Calculated properties

When YZr3N5 (space group Cm) is calculated with DFT (r2SCAN), the net magnetization is 0.00 μB per atom. We ran DFT (r2SCAN) on RhSbO4 (space group I41md) and found that its density ρ is 7.15 g/cm^3, its formation energy ΔEcp relative to the most competing phases is -43 meV/atom and its crystal binding energy relative to isolated atoms is 4.53 eV atom⁻¹.